Hf1 Mg1 Sn2 (space group R-3m)
functional: PBEsol
average volume per atom: 22.3 Å3/atom